{"compound": "AlGa7N5As3", "space_group": "Cm, monoclinic", "system": "neutral arsenic vacancy (V_As) (site 3 of 3), 32-site supercell, all Δμ = 0 relative to the elemental phases", "method": "r²SCAN", "remark": "doubtful", "energy of formation [eV]": -0.13}
{"compound": "SrCuGe", "space_group": "P4/nmm", "system": "neutral Ge interstitial, 24-atom cell, from the pure elements", "method": "HSE06", "remark": "doubtful: it includes the strain energy of another functional's geometry", "energy of formation [eV]": 1.44}
{"compound": "Ba2V5O9", "space_group": "P4/mmm", "system": "neutral Ba-on-V antisite (6-fold site), 32-atom cell, from the pure elements", "method": "r²SCAN", "energy of formation [eV]": 7.01}
{"compound": "Y6SiAs2Se3", "space_group": "C2/m, monoclinic", "system": "neutral selenium vacancy (V_Se) (site 2 of 2), 36-site supercell, all Δμ = 0 relative to the elemental phases", "method": "r²SCAN", "energy of formation [eV]": 4.75}
{"compound": "HfAuCu4", "space_group": "F-43m", "system": "neutral Au vacancy, 24-atom cell, from the pure elements", "method": "HSE06", "remark": "doubtful: it includes the strain energy of another functional's geometry", "energy of formation [eV]": 3.02}
{"compound": "SnNi8La3", "space_group": "Cm, monoclinic", "system": "neutral nickel vacancy (V_Ni) (site 4 of 4), 36-site supercell, all Δμ = 0 relative to the elemental phases", "method": "r²SCAN", "energy of formation [eV]": 0.98}
{"compound": "Cu10ZrSr", "space_group": "Pmmm, orthorhombic", "system": "neutral interstitial hydrogen (H_i), 24-site supercell, all Δμ = 0 relative to the elemental phases", "method": "BEEF-vdW", "remark": "doubtful: it includes the strain energy of another functional's geometry", "energy of formation [eV]": -0.03}
{"compound": "ordered PbS0.5Te0.5", "space_group": "R-3m, rhombohedral", "system": "neutral lead antisite on the sulfur site (Pb_S), 32-site supercell, all Δμ = 0 relative to the elemental phases", "method": "MACE-MPA-0 (machine-learned potential)", "energy of formation [eV]": 2.21}
{"compound": "Al2Ga4P3Sb3", "space_group": "P3m1, trigonal", "system": "neutral gallium vacancy (V_Ga) (site 2 of 4), 36-site supercell, all Δμ = 0 relative to the elemental phases", "method": "r²SCAN", "energy of formation [eV]": 1.94}
{"compound": "ordered Fe3Ge0.5Si0.5", "space_group": "P4/mmm, tetragonal", "system": "neutral iron vacancy (V_Fe) (next to 8 Fe, 2 Ge and 2 Si), 32-site supercell, all Δμ = 0 relative to the elemental phases", "method": "PBEsol", "energy of formation [eV]": 1.26}
{"compound": "SnAu2Ti", "space_group": "P4/mmm, tetragonal", "system": "neutral titanium antisite on the tin site (Ti_Sn), 32-site supercell, all Δμ = 0 relative to the elemental phases", "method": "r²SCAN", "energy of formation [eV]": -0.35}
{"compound": "PtSn4S10", "space_group": "P-3m1, trigonal", "system": "neutral sulfur vacancy (V_S) (site 2 of 5), 45-site supercell, all Δμ = 0 relative to the elemental phases", "method": "PET-OMat-S+D3(BJ) (machine-learned potential)", "energy of formation [eV]": 1.74}
{"compound": "C14 Os2Yb", "system": "neutral osmium vacancy (V_Os) (6-fold site), 36-atom cell, Yb-rich growth conditions", "method": "r²SCAN", "energy of formation [eV]": 2.45}
{"compound": "Ga3PAs2", "space_group": "C2221", "system": "neutral P-on-As antisite (site 2 of 2), 24-atom cell, from the pure elements", "method": "r²SCAN+D3(BJ)", "remark": "doubtful: it includes the strain energy of another functional's geometry", "energy of formation [eV]": -0.07}
{"compound": "ordered Ga0.75Al0.25As", "space_group": "P3m1, trigonal", "system": "neutral aluminum antisite on the gallium site (Al_Ga) (site 3 of 6), 48-site supercell, all Δμ = 0 relative to the elemental phases", "method": "HSE06", "remark": "doubtful: it includes the strain energy of another functional's geometry", "energy of formation [eV]": -0.33}
{"compound": "NbAlO4", "space_group": "P21212, orthorhombic", "system": "neutral oxygen vacancy (V_O) (next to 1 Al and 2 Nb), 24-site supercell, all Δμ = 0 relative to the elemental phases", "method": "r²SCAN", "energy of formation [eV]": 6.69}